Simulation summary

## HfTaRe (P4/nmm)
DFT-r2SCAN results
remark: the magnetic order is undecided
magnetic moment: 0.00 μB per atom

## Co2PdNb4Te12 (C2/m)
r²SCAN+rVV10 results
magnetic moment: 0.00 μB per atom